First-principles data

dissociation of gaseous Al(CF3)Cl2⁻ into AlCl2 and CF3⁻; ωB97M-V//ωB97X-D3(BJ) (remark: not checked against measurements); dissociation energy at 0 K 3.07 eV
dissociation of gaseous InH2(NH2)⁻ into InH2 and NH2⁻; ωB97M-V//ωB97X-D3(BJ) (remark: not checked against measurements); dissociation energy at 0 K 2.92 eV
gas-phase dissociation WO2(NMe2)2⁻ → WO2(NMe2) + NMe2⁻; ωB97M-V//ωB97X-D3(BJ) (remark: not checked against measurements); dissociation energy at 0 K 3.94 eV
gas-phase dissociation AlH2(nPr)⁻ → AlH(nPr)⁻ + H; ωB97M-V//ωB97X-D3(BJ) (remark: not checked against measurements); dissociation energy at 0 K 2.73 eV
gas-phase Cl-loss channel [ZnCl2(CO)]⁺ → [ZnCl(CO)]⁺ + Cl; ωB97M-V//ωB97X-D3(BJ) (remark: not checked against measurements); dissociation energy at 0 K 0.96 eV
the gas-phase dissociation Ni(NMe2)⁺ → Ni⁺ + NMe2; ωB97M-V//ωB97X-D3(BJ) (remark: not checked against measurements; the double hybrid and the other functionals disagree); dissociation energy at 0 K 3.04 eV
neutral loss of F from rearranged gaseous CF2I2⁺ yielding the fragment ion CFI2⁺; ωB97M-V//ωB97X-D3(BJ) (remark: not checked against measurements); dissociation energy at 0 K 2.90 eV
reaction C2H5Cl⁺(g) → CH3CHCl(g) + H⁺(g), parent molecule: chloroethane; ωB97M-V//ωB97X-D3(BJ) (remark: not checked against measurements); dissociation energy at 0 K 6.74 eV